First-principles data

delafossite YbAgO₂
functional: r2SCAN shifted to the HSE06 gap
direct absorption edge (α = 1 μm⁻¹): 4.21 eV
calculated energy difference ΔE (absorption onset minus band gap): 0.58 eV
direct absorption edge (α = 10 μm⁻¹): 4.27 eV
direct contribution to the absorption coefficient at 589 nm: 0.00 per μm
η_max of an ideal 0.5 μm thick solar cell (direct transitions only): 0.0 %

Tl₂SeBr₂Cl₄ in I4/m, tetragonal
functional: r2SCAN+rVV10 shifted to the HSE06 gap
direct absorption edge (α = 1 μm⁻¹): 2.97 eV
calculated energy difference ΔE (absorption onset minus band gap): 0.33 eV
direct absorption edge (α = 10 μm⁻¹): 3.06 eV
direct contribution to the absorption coefficient at 589 nm: 0.00 per μm
η_max of an ideal 0.5 μm thick solar cell (direct transitions only): 4.3 %